Simulation summary

Q: What does rev-vdW-DF2//r2SCAN+rVV10 give for the reaction O-GeH3* + H2O → O-GeH2(OH)* + H2 (co-reactant's ligand exchange; following O-H* + Ge2H6 → O-GeH3* + GeH4; the grafted Ge is bonded to one O of the surface; GeH3 = germyl) on (101) surface of α-cristobalite SiO2 with 4.9 Q³ silanols per nm² (cell area 1.63 nm²) (remark: r2SCAN+rVV10 missed its lab check on barriers)?
A: The barrier height ΔE‡ referenced to the adsorbed reactant state is 1.70 eV, the ETS relative to the separated reactants is 1.03 eV and the transition-state energy relative to the adsorbed products is 1.70 eV.